Simulation summary

When gaseous RuH(hfac)(CO)2 (name: dicarbonyl(hexafluoroacetylacetonato)hydridoruthenium) is calculated with ωB97M-V//ωB97X-D3(BJ), the Ru 4d character of the orbital vacated on vertical ionization is 52 %, the O 2p character of the orbital vacated on vertical ionization is 26 %, the C 2p character of the orbital vacated on vertical ionization is 19 % and the root-mean-square orbital radius r_rms of the electron removed by vertical ionization is 2.0 angstrom.